Calculated properties

Formula & Space group & System & Functional & Remark & Result & measured \\
\hline
Pb$_{2}$HfTiO$_{6}$ & No. 25 & - & rVV10+U & - & minimum optical phonon frequency ω$_{min}$ at the Γ point (imaginary modes negative) 34.10 cm^-1 & - \\
MgZnAsF & P-6m2 & - & PET-MAD-S 1.6+D3(BJ) (machine-learned potential) & - & minimum optical phonon frequency ω$_{min}$ at the Γ point (imaginary modes negative) -117.9 cm^-1 & - \\
HfTiB$_{4}$ & No. 191 & - & DFT (r2SCAN) & - & minimum optical phonon frequency ω$_{min}$ at the Γ point (imaginary modes negative) 224.1 cm^-1 & - \\
Cu2O & Pn-3m & +1.5% uniaxial strain along [111] & DFT (PBE) & - & minimum optical phonon frequency ω$_{min}$ at the Γ point (imaginary modes negative) 65.37 cm^-1 & - \\
GeSi$_{3}$ & No. 160 & - & PET-MAD-S 1.6 (machine-learned potential) & - & minimum optical phonon frequency ω$_{min}$ at the Γ point (imaginary modes negative) 99.63 cm^-1 & - \\
Pd$_{2}$AuAg & No. 225 & - & PET-MAD-S 1.6 (machine-learned potential) & - & minimum optical phonon frequency ω$_{min}$ at the Γ point (imaginary modes negative) 115.5 cm^-1 & - \\
Sn$_{2}$P & No. 141 & - & MACE-MPA-0 (machine-learned potential) & - & minimum optical phonon frequency ω$_{min}$ at the Γ point (imaginary modes negative) 57.18 cm^-1 & - \\
bismuth antimonide & No. 160 & ε_[0001] = +3%, uniaxial & DFT (LDA) & - & minimum optical phonon frequency ω$_{min}$ at the Γ point (imaginary modes negative) 93.15 cm^-1 & - \\
VSi$_{5}$C$_{6}$ & No. 115 & - & PET-OMAD-S (machine-learned potential) & - & minimum optical phonon frequency ω$_{min}$ at the Γ point (imaginary modes negative) 145.9 cm^-1 & - \\
InAlN$_{2}$ & No. 31 & P = 4.5 GPa & DFT (PBE) & - & minimum optical phonon frequency ω$_{min}$ at the Γ point (imaginary modes negative) 98.62 cm^-1 & - \\
MgScSe$_{2}$I & No. 119 & - & DFT (r2SCAN) & - & minimum optical phonon frequency ω$_{min}$ at the Γ point (imaginary modes negative) 34.32 cm^-1 & - \\
InScAl2O6 & P21/c & +0.5% biaxial strain in the (001) plane & PET-MAD-S 1.6 (machine-learned potential) & - & minimum optical phonon frequency ω$_{min}$ at the Γ point (imaginary modes negative) -89.37 cm^-1 & - \\
Hf3Ru3As2P & P-6 & - & PET-MAD-S 1.6 (machine-learned potential) & - & minimum optical phonon frequency ω$_{min}$ at the Γ point (imaginary modes negative) 54.99 cm^-1 & - \\
ScBa2Cu3O7 & Pmmm & - & SevenNet-0 (machine-learned potential) & - & minimum optical phonon frequency ω$_{min}$ at the Γ point (imaginary modes negative) 49.55 cm^-1 & - \\
TiSiC$_{2}$ & No. 156 & - & SevenNet-l3i5 (machine-learned potential) & - & minimum optical phonon frequency ω$_{min}$ at the Γ point (imaginary modes negative) 163.9 cm^-1 & - \\
Ti$_{3}$Si$_{3}$N$_{8}$ & No. 174 & - & PET-OMAD-S+D3(BJ) (machine-learned potential) & - & minimum optical phonon frequency ω$_{min}$ at the Γ point (imaginary modes negative) 111.6 cm^-1 & - \\
NiSbTe$_{4}$ & No. 10 & - & PBE+D3(BJ) & - & minimum optical phonon frequency ω$_{min}$ at the Γ point (imaginary modes negative) 67.37 cm^-1 & - \\
TiMo & No. 65 & applied [100]–[010] shear of +3.6% & EAM (force field) & doubtful: it relaxed to a cell whose proportions differ from the given one's by over 8% & minimum optical phonon frequency ω$_{min}$ at the Γ point (imaginary modes negative) 114.6 cm^-1 & - \\
CsCu$_{3}$S$_{2}$ & No. 12 & - & DFT (PBEsol) & - & minimum optical phonon frequency ω$_{min}$ at the Γ point (imaginary modes negative) 29.44 cm^-1 & - \\
B11 ZrAg & - & - & DFT (r2SCAN) & - & minimum optical phonon frequency ω$_{min}$ at the Γ point (imaginary modes negative) 124.7 cm^-1 & - \\
tetragonal BaO2 & I4/mmm & +1.6% biaxial strain in the (100) plane & PBE+D3(BJ) & - & minimum optical phonon frequency ω$_{min}$ at the Γ point (imaginary modes negative) 139.1 cm^-1; average electronic part of the relative permittivity 3.520; zero-frequency electronic refractive index (directional average) 1.876 & unstrained BaO2 (I4/mmm): refractive index = 1.775 (at 589 nm, middle principal value) \\
FePt2Ni & P4/mmm & - & PET-OMat-S (machine-learned potential) & - & minimum optical phonon frequency ω$_{min}$ at the Γ point (imaginary modes negative) 105.5 cm^-1 & - \\
Fe$_{3}$Ga & No. 221 & lattice fixed to that of Fe$_{3}$Si & DFT (PBEsol) & - & minimum optical phonon frequency ω$_{min}$ at the Γ point (imaginary modes negative) 214.0 cm^-1 & - \\
InGaTe$_{2}$ & No. 186 & - & PET-OMAD-S+D3(BJ) (machine-learned potential) & - & minimum optical phonon frequency ω$_{min}$ at the Γ point (imaginary modes negative) 22.41 cm^-1 & - \\